Calculated properties

- diamond cubic Si [Fd-3m], vacancy of Si next to interstitial F, charge 0, spin 1/2, about Cs symmetry, nucleus: Si with 4 Si at 2.35 to 2.36 Å, 5.82 Å from the atom with the most spin: DD-PBE0 on HSE06 geometries net spin on the atom (in its Voronoi cell) 0.019 electrons